DFT results

| Crystal | Space group | Case | Theory | Remark | Result |
|---|---|---|---|---|---|
| MnTeO3 | Pnma | - | r2SCAN+U | without scattering by spins | lattice thermal conductivity along the a axis at 300 K from the Boltzmann transport equation with r2SCAN+U 2.26 W m⁻¹ K⁻¹; b-axis κ_L at 300 K from the phonon BTE with r2SCAN+U 2.78 W m⁻¹ K⁻¹; c-axis lattice thermal conductivity at 300 K from the Boltzmann transport equation with r2SCAN+U 2.04 W m⁻¹ K⁻¹; lattice thermal conductivity along the most conductive direction at 300 K (BTE, r2SCAN+U) 2.78 W m⁻¹ K⁻¹; r2SCAN+U BTE mean phonon thermal conductivity at 300 K neglecting phonon-isotope scattering 2.38 W m⁻¹ K⁻¹ |
| cubic MgTe (magnesium telluride) | F4̄3m | temperature: 300 | r2SCAN+rVV10 | - | largest principal value of the r2SCAN BTE lattice thermal conductivity tensor at 300 K 15.23 W m⁻¹ K⁻¹; mean κ_lat at 300 K with no phonon–isotope scattering (r2SCAN phonon BTE) 15.98 W m⁻¹ K⁻¹; proportion of heat-carrying phonon scattering due to four-phonon interactions in an r2SCAN BTE calculation at 300 K 18.4 %; cutoff MFP giving half of the total lattice thermal conductivity at 300 K by the BTE with the r2SCAN meta-GGA 121.6 nm; κ_ph,a (300 K, r2SCAN BTE) 15.23 W m⁻¹ K⁻¹; phonon thermal conductivity along b at 300 K from r²SCAN Boltzmann transport calculations 15.23 W m⁻¹ K⁻¹ |
| tetragonal ReAlGe | I4mm | - | HSE06 | - | HSE06 minimum same-k energy spacing from the lowest conduction band to the next near the conduction band minimum (up to 5 eV) 1.23 eV |
| monoclinic Mg₂Si₂As₃P | C2 | - | r2SCAN+rVV10 | - | density ρ 3.32 g/cm^3; decomposition energy ΔE_d (compound minus competing phases) 2 meV atom⁻¹; cohesive energy E_c 3.68 eV per atom |
| cubic Mg₂B | Fm3̄m | - | r2SCAN, with independent particles | - | thin-film extinction coefficient (k) at λ = 193 nm 2.12; real part of the film's complex refractive index at 193 nm 0.97; thickness giving an optical density (OD) of 3 at a wavelength of 193 nm 53 nm |
| LiNbO3-type ZnGeO3 | R3c | - | full matrix elements in PBEsol, on HSE06's bands | - | full-matrix-element electron mobility 270 cm² V⁻¹ s⁻¹ |
| tetragonal PdNb₂O₆ | P4₂/mnm | transition: Néel | HSE06 fit to orders, Monte Carlo | - | Néel temperature from HSE06 energy mapping 8 K |
| (0001) trigonal Sc₆Sn₂O surface | P3̄m1 | - | r2SCAN | - | workfunction 3.66 eV |
| (001) tetragonal Nb₄ZnSi surface | P4/mcc | - | r2SCAN | - | surface formation energy 2.52 J/m2 |
| ZrMnPt6 | Fm-3m | - | r2SCAN | - | formation energy per atom -0.80 eV per atom |
| monoclinic InAlTe₃ | Cc | - | r2SCAN+rVV10 | - | B_0 26 GPa |
| Ba2V3O9 | P21 | - | r2SCAN+U, with HSE06's ε∞ | - | static relative permittivity 13.2 |
| monoclinic Sr₄Cu₂O₇ | P2₁/c | - | derived from AMSET without the carriers' screening of phonons (r2SCAN's bands fitted to HSE06's, with spin-orbit coupling), and from the phonons' Boltzmann equation (r2SCAN+U) | - | peak n-type ZT at 300 K with the calculated lattice thermal conductivity 0.019 |
| trigonal Y₃MgAl₂ | P3̄m1 | - | r2SCAN+rVV10 | - | density ρ 3.94 g/cm^3; decomposition energy ΔE_d (compound minus competing phases) 8 meV atom⁻¹; cohesive energy E_c 4.09 eV per atom; DOS at E_F 0.49 per eV per atom |
| tetragonal Ce₂BiN | P4/nmm | - | r2SCAN | - | modulus of elasticity in shear 29 GPa; Young's modulus 74 GPa |
| monoclinic Zr₂TaC₂ | C2/m | - | r2SCAN | - | modulus of elasticity in shear 123 GPa; Young's modulus 304 GPa |
| monoclinic Sr₃Al₂As₄ | C2/c | - | r2SCAN | - | volume per atom 27.0 Å^3/atom |
| cubic ordered Ga₀.₂₅Al₀.₇₅P | P4̄3m | - | r2SCAN+rVV10 | - | formation energy per atom -0.67 eV per atom |
| monoclinic CrV₂Te₄ | Cm | - | r2SCAN+rVV10, from the optical spectrum | - | ħω_p (Drude) 1.60 eV |
| rhombohedral Ba₃ZnO₄ | R3̄c | - | HSE06 | without LO-TO splitting | highest phonon wavenumber at q = 0 (without LO–TO splitting) 582 1/cm |
| hexagonal ScZr | P6̄m2 | - | r2SCAN | - | hyperbolic window width ΔE 0.00 eV; CIELAB chroma 5; lightness index L* 80; a* value 5; b* value 0.0; smallest principal plasma frequency ħω_p 3.25 eV |
| monoclinic Cr₃Se₄ | C2/m | - | r2SCAN | - | volume per atom 20.0 Å^3/atom |
| hexagonal LaIr | P6₃/mmc | - | optB86b-vdW | - | net magnetic moment μ 0.00 μB/atom |
| MnVSbO6 | Pbcn | - | r2SCAN+U | without LO-TO splitting | highest phonon wavenumber at q = 0 (without LO–TO splitting) 846 1/cm |
| Cr2TiTe4 | C2/m | - | r2SCAN | - | density ρ 6.18 g/cm^3; decomposition energy ΔE_d (compound minus competing phases) -8 meV atom⁻¹; cohesive energy E_c 3.57 eV per atom; DOS at E_F 0.17 per eV per atom |
| chalcopyrite zinc silicon diphosphide | I4̄2d | - | AMSET without the carriers' screening of phonons (r2SCAN's bands fitted to HSE06's, with spin-orbit coupling) | - | AMSET-calculated hole mobility μ_h at 900 K 41 cm² V⁻¹ s⁻¹; peak thermoelectric power factor (PF) for holes calculated with AMSET at 900 K 57.5 μW/(cm K²); AMSET thermopower at 900 K for 10¹⁹ cm⁻³ hole doping 498 μV/K; ZT_max (p-type, T = 900 K, κ_ph assumed) 1.92; μ_h (AMSET, 900 K, second-best axis) 40 cm² V⁻¹ s⁻¹; 1/τ_POP (holes, pure crystal, 900 K) 62.7 per ps |
| (211) tetragonal Ga₂TeS₂ surface | I4₁md | - | r2SCAN | may be polar | surface formation energy 0.58 J/m2 |
| cubic ZnBe₃Te₄ | P4̄3m | - | r2SCAN | - | largest principal value of the r2SCAN BTE lattice thermal conductivity tensor at 300 K 24.44 W m⁻¹ K⁻¹ |
| KAg3S2 | Fd-3m | (311) surface | r2SCAN+rVV10 | - | surface formation energy 0.45 J/m2 |
| tetragonal Ag₄HfTe₄ | I4̄2m | - | r2SCAN+rVV10 | - | density ρ 6.74 g/cm^3; decomposition energy ΔE_d (compound minus competing phases) 126 meV atom⁻¹; cohesive energy E_c 3.52 eV per atom |
| (041) orthorhombic Er₂NiSn₆ surface | Cmmm | no spin | r2SCAN | - | workfunction 4.01 eV |
| tetragonal ordered YSe₀.₇₅S₀.₂₅ | I4/mmm | - | r2SCAN | - | B_0 87 GPa |